We ran r2SCAN meta-GGA on a Ge substitutional on Al (Ge<sub>Al</sub>) in CuAu-ordered Ga<sub>0.5</sub>Al<sub>0.5</sub>As [No. 115] (atomically ordered alloy) (remark: this charge state isn't settled) and found that its nearest-neighbour Ge–As distance, charge state 0 is 2.53 Å and its displacement of Ge from the lattice site in charge state 0 is 0.03 Å.

When Ge on B's site in cubic BAs [F-43m] is calculated with r2SCAN meta-GGA, the nearest-neighbour Ge–As distance, charge state +1 is 2.30 Å and the displacement of Ge from the lattice site in charge state +1 is 0.03 Å.

We ran DD-RSH-CAM on a Ge substitutional on Al (Ge<sub>Al</sub>) in zincblende AlAs [No. 216] and found that its nearest-neighbour Ge–As distance, charge state +1 is 2.46 Å, its displacement of Ge from the lattice site in charge state +1 is 0.02 Å, its nearest-neighbour Ge–As distance, charge state 0 is 2.51 Å, its displacement of Ge from the lattice site in charge state 0 is 0.07 Å, its nearest-neighbour Ge–As distance, charge state -1 is 2.49 Å and its displacement of Ge from the lattice site in charge state -1 is 1.41 Å.